[VASP (PBEsol)] Si with 10% Ge, doped with 10^19.55 cm⁻³ B, grown at 650 °C (remark: in holes, at the solubility limit): log10 of the doping limit per cm³ = 18.91
[r²SCAN] AgInP₂O₇ in P2₁/c, #14: net moment = 0.00 μB per atom
[our DFT code (r²SCAN)] 4H-SiC, doped with 10^17.7 cm⁻³ Al, grown at 1800 °C with anion share 1: log10 of the holes per cm³ = 17.24, log10 of the solubility per cm³ = 20.28, supersaturation = -1.72 eV
[r²SCAN+rVV10] NiAs-type PtPb: density = 15.22 g/cm³, energy above competing phases = -67 meV/atom, cohesive energy = 4.90 eV/atom, states at Fermi level = 0.45 per eV per atom
[our DFT code (PBEsol)] HfO2: polar orthorhombic HfO2 with 1 Si added, and 1 Hf and 2 O removed, in charge state +2, structure 56247e: energy from the start = -0.34 eV
[PBE] BaIr₂ in Fd3̄m, #227: net moment = 0.00 μB per atom
[r²SCAN] GdNiBC in P4/nmm, #129 (remark: the magnetic order is undecided): largest atomic moment = 6.92 μB, magnetisation = 1.67 T, size of the spin polarisation at Fermi level = 30 %, lead of parallel spins over the best other order = 0.0 meV per magnetic atom
[r²SCAN+rVV10] K₂PdF₄ in I4/mmm, #139: calculated band gap = 2.59 eV